- one additional B atom incorporated in an amorphous W<sub>2</sub>N matrix, averaged over the simulated samples, no tunneling contribution: PBEsol + harmonic transition-state theory on rescaled r²SCAN geometries and vibrations (remark: not checked against measurements; the glass itself settled at a site, which makes this unsure; a most stable site has a host atom moved to another place, and a lower one may have been missed; a cell of the glass isn't fully settled; the settled glass's own saddles weren't calculated, which makes the barrier unsure; for H in metallic glasses such barriers are mostly above the measured ones; a learned potential made the glass; may be off by several orders of magnitude) log10 diff. coeff. (m²/s) at 25 °C -57.9, log10 diff. coeff. (m²/s) at 100 °C -47.6, log10 diff. coeff. (m²/s) at 400 °C -29.3
- Cl-substituted H:Si(100)-(2×1) (1.7 Cl/nm² replacing H, originally one H per dimer atom), recoil ejection of SiCl from the surface, 10.16 eV of recoil energy imparted along the outward normal to the entire SiCl moiety, attached via 3 Si–Si bonds with its Si lying 1.95 Å beneath the topmost atom, 1.18 nm² simulation cell, 0 K, single run: r²SCAN molecular dynamics local moment μ(SiCl) (within atomic spheres, t = 9.44 fs) 0.00 μB, local moment μ(SiCl) (within atomic spheres, t = 19.55 fs) 0.00 μB, local moment μ(SiCl) (within atomic spheres, t = 32.52 fs) 0.00 μB, local moment μ(SiCl) (within atomic spheres, t = 47.51 fs) 0.00 μB, local moment μ(SiCl) (within atomic spheres, t = 65.11 fs) 0.00 μB, local moment μ(SiCl) (within atomic spheres, t = 87.11 fs) 0.00 μB